Computed values

* 2L-WS2 on 1L-MoS2 (AbA BaB AbA stacking), stacking written from the bottom layer up, anion sites capitalized, lattice mismatch fully accommodated by strain: HSE06 on r²SCAN+rVV10 geometries (remark: not checked against measurements) share of the conduction band minimum on layer 2 from the bottom 0.00 %, share of the conduction band minimum on layer 3 from the bottom 0.00 %
* vertical heterostructure of bottom MoSe2 (AbA), middle WSe2 (BcB) and top MoSe2 (AbA) monolayers, stacking written from the bottom layer up, anion sites capitalized, lattice mismatch fully accommodated by strain: rev-vdW-DF2 with spin-orbit coupling (remark: not checked against measurements) share of the conduction band minimum on layer 2 from the bottom 31 %, share of the conduction band minimum on layer 3 from the bottom 35 %
* 3-layer WSe2 nanosheet with AbA–BcB–CbC interlayer registry, stacking notation starts at the bottom, capitals mark anions: r²SCAN+rVV10 (remark: not checked against measurements) share of the conduction band minimum on layer 2 from the bottom 46 %, share of the conduction band minimum on layer 3 from the bottom 26 %
* a stack of α-In2Se3-type In2S3 (fourfold side down), α-In2Se3-type In2S3 (fourfold side up) and α-In2Se3-type In2S3 (fourfold side down) (bottom to top) in AbBcA BcAaB AbBcA stacking, sites lettered from the bottom, anions in capitals: HSE06 on r²SCAN+rVV10 geometries (remark: not checked against measurements) share of the conduction band minimum on layer 2 from the bottom 47 %, share of the conduction band minimum on layer 3 from the bottom 44 %